DFT results

With LAK on r²SCAN geometries, we obtain for the nearest metal to an H on metal at an O vacancy holding one H (charge +1) in a-In–Ga–Zn–O with cation ratio In:Ga:Zn = 1:1:2 (remark: such values missed their lab check; a learned potential made the glass; some sites include a lasting rearrangement of the glass) a size of the quadrupole coupling C_Q of ⁷¹Ga (highest of 9 sites where that is Ga) of 18.1 MHz and a scatter (1σ) of the size of the quadrupole coupling C_Q of ⁷¹Ga (over 9 sites where that is Ga) of 3.8 MHz.
Calculations on the reaction Ir(CH2CHCH)(CO)3* → Ir(CO)3* + CH2CHCH* on Ir(100) with harmonic transition-state theory on rev-vdW-DF2 (remark: this method missed its lab check on barriers) yield a log10 of the forward rate constant in s⁻¹ (200 °C) of 11.3, a log10 of the forward rate constant in s⁻¹ (300 °C) of 11.6, a log10 of the forward rate constant in s⁻¹ (400 °C) of 11.7 and a log10 of the backward rate constant in s⁻¹ (300 °C, per site at unit coverages) of 7.8.
Calculations on an O atom (bonded to 3 Ga; 2.79 Å from the defect) at an O vacancy (charge +2; the missing O was bonded to 4 Ga; nearest metals Ga at 2.2 Å, Ga at 2.3 Å, Ga at 3.1 Å, Ga at 3.1 Å and Ga at 3.1 Å) in amorphous indium gallium oxide with an atomic In:Ga ratio of 1:5 with LAK on r²SCAN geometries (remark: such values missed their lab check; a learned potential made the glass; includes a lasting rearrangement of the glass) yield a quadrupole coupling C_Q of ¹⁷O of 6.28 MHz.
Calculations on an O atom (of a hydroxyl; neighbours Ga at 1.83 Å (which has 4 O), Zn at 2.11 Å (5 O), In at 2.47 Å (4 O); H at 1.015 Å; 1.02 Å from the defect) at interstitial H (charge -1; as a hydroxyl; nearest metals Ga at 2.3 Å, Zn at 2.6 Å, Ga at 2.6 Å, In at 2.8 Å and In at 2.8 Å) in a-In–Ga–Zn–O with cation ratio In:Ga:Zn = 2:1:3 with LAK ΔSCF on r²SCAN geometries (remark: a learned potential made the glass; metals trap two of the electrons, and in HSE06 such forms are almost never as stable as charge +1; includes a lasting rearrangement of the glass; without the cell's charged background, about 0.2 eV higher per unit of positive charge) yield a core-level O 1s binding-energy shift (relative to its element's mean in the defect-free film) of 0.90 eV.
With HISS + transition-state theory with r²SCAN prefactors, we obtain for hydrogen interstitial defect in amorphous In-Ga-Zn oxide of metal composition In:Ga:Zn = 1:3:2 (remark: a learned potential made the glass; the activation energy is too high, to judge by measurements) a standard deviation over samples of the activation energy of the defect's diffusivity (charge +1, 100 to 400 °C) of 0.18 eV.
Calculations on an In atom (bonded to 4 O and 1 H; to 5 O without the defect; 1.86 Å from the defect) at interstitial H (charge -1; as H on metal; nearest metals Zn at 1.6 Å, In at 1.9 Å, Ga at 2.8 Å, In at 2.9 Å and Ga at 3.0 Å) in a-In–Ga–Zn–O with cation ratio In:Ga:Zn = 4:1:1 with LAK on r²SCAN geometries (remark: such values missed their lab check, which had only other elements; a learned potential made the glass; usually not the lowest form at this charge; includes a lasting rearrangement of the glass) yield a quadrupole coupling C_Q of ¹¹⁵In of -298 MHz.
Calculations on La incorporated on the Hf sublattice adjacent to Cu in an interstitial position in m-hafnia (net spin 0 μB at charge 0 and 1 μB at charge -1, in a metastable form at charge 0) with DD-r²SCAN (remark: one charge is never the lowest (negative U); such values missed their lab check) yield a relaxation energy (charge 0, from the geometry of charge -1) of 1.35 eV, a Huang Rhys factor (charge 0, from the geometry of charge -1) of 35, an effective phonon energy (charge 0, along the 0/-1 configuration coordinate) of 34 meV and an effective phonon energy (charge -1, along the 0/-1 configuration coordinate) of 30 meV.
With r²SCAN on HSE06 geometries, we obtain for Ca incorporated on the Ga sublattice adjacent to N incorporated on the O sublattice in monoclinic gallium(III) oxide (charge +3, spin 1/2, on the O site with 3 Ga at a mean 1.91 Å and the Ga site with 6 O at a mean 2.00 Å, about C1 symmetry, nucleus: Ca with 5 O at 2.13 to 2.33 Å, part of the defect, 3.39 Å from the atom with the most spin) (remark: the isotropic part lacks core polarization) an isotropic ⁴³Ca hyperfine coupling a of -0.26 MHz and an axial ⁴³Ca hyperfine coupling b (A∥ = a + 2b) of -0.23 MHz.
With r2SCAN meta-GGA, we obtain for B incorporated on the Ga sublattice adjacent to interstitial N in hexagonal gallium(III) nitride (charge 0, Cs symmetry, local vibrational mode: the 8th highest of 10, in a phonon gap) a share of the mode's kinetic energy (on an N 1.36 Å from the defect's N) of 0.33, a share of the mode's kinetic energy (on the defect's B) of 0.15, a share of the mode's kinetic energy (on an N 1.64 Å from the defect's B, the higher in share of 2 such) of 0.14, a share of the mode's kinetic energy (on an N 1.64 Å from the defect's B, the lower in share of 2 such) of 0.13, a share of the mode's kinetic energy (on the defect's N) of 0.03 and a share of the mode's kinetic energy (on an N 1.66 Å from the defect's B) of 0.03.
With r2SCAN meta-GGA, we obtain for F incorporated on the O sublattice adjacent to Hf incorporated on the Al sublattice in alpha-aluminum oxide (in its lowest form at each charge) (remark: not checked against measurements) a lowest principal value of the elastic dipole (positive if it expands the crystal) (charge 0) of 21.6 eV, a middle principal value of the elastic dipole (positive if it expands the crystal) (charge 0) of 31.1 eV and a highest principal value of the elastic dipole (positive if it expands the crystal) (charge 0) of 33.8 eV.
Calculations on Si-doped GaSb (F-43m, 5.5×10²⁰ cm⁻³, 3.12% of Sb sites substituted) (periodic array of neutral dopants, at the undoped r2SCAN+rVV10 lattice, no spin-orbit coupling) with LAK on r²SCAN geometries (remark: not checked against measurements) yield a band velocity relative to the undoped band's (corrected for the array's band folding, at the Fermi surface) of 0.99, a spectral weight kept by the unfolded band (at the Fermi surface) of 99 %, a share of the band on Si (at the Fermi surface) of 1.4 % and a share of the band on the replaced atom before doping (at the Fermi surface) of 2.4 %.
Calculations on Cd migration by the vacancy mechanism in HfN [Fm-3m] (on Hf's site, paired with a vacancy of Hf) with PBEsol on r²SCAN geometries (remark: not checked against measurements; activation energies built on it missed their lab check) yield a migration barrier (in all three dimensions) of 4.38 eV and a top of the highest hop in which the guest moves (above the lowest guest-vacancy pair) of 1.18 eV.
With HSE06 hybrid DFT, we obtain for Ga migration by the interstitial mechanism in cubic Y2O3 [Ia-3] (path: the lowest for long-range travel, charge +3) (remark: not checked against measurements) a migration barrier of 1.52 eV, a migration volume (positive if pressure raises the barrier) of -3.8 Å³, a slope of the migration barrier with tensile biaxial strain in the (001) plane (minimum over orientations) of -17 meV/%, a slope of the migration barrier with tensile biaxial strain in the (001) plane (maximum over orientations) of 75 meV/%, a slope of the migration barrier with tensile strain under uniaxial stress along [110] (minimum over orientations) of -50 meV/% and a slope of the migration barrier with tensile strain under uniaxial stress along [110] (maximum over orientations) of 90 meV/%.
Calculations on a Si vacancy near the Si₃N₄/Si(001) interface (5.4 Å into the Si from interface 1, at a site bonded to 4 Si) with r2SCAN meta-GGA (remark: one site in one model; one charge is only metastable; the same calculation in HSE06 missed its lab check) yield a transition level above valence band of Si (+2/+1) of -0.30 eV, a transition level above valence band of Si (+1/0) of -0.21 eV and a transition level above valence band of Si (-1/-2) of 0.90 eV.
With HSE06 on r²SCAN geometries, we obtain for an O atom (bonded to 1 In, 2 Ga and 1 Zn; 3.84 Å from the defect) at an O vacancy (charge +2; the missing O was bonded to 1 Ga and 2 Zn; nearest metals Ga at 2.2 Å, Zn at 2.4 Å, Zn at 2.6 Å, Ga at 3.2 Å and Ga at 3.5 Å) in amorphous In-Ga-Zn oxide (In:Ga:Zn = 1:4:1) (remark: such values missed their lab check; a learned potential made the glass; includes a lasting rearrangement of the glass) a quadrupole coupling C_Q of ¹⁷O of 3.10 MHz.
With LDA on PBEsol geometries, we obtain for a random distribution of Pt on the Ni sublattice of NiAl (nickel monoaluminide) [Pm3̄m, No. 221] (25.0 per 100 lattice sites, or 50% of the Ni sites) a density of states at the Fermi level of 0.35 states/(eV atom).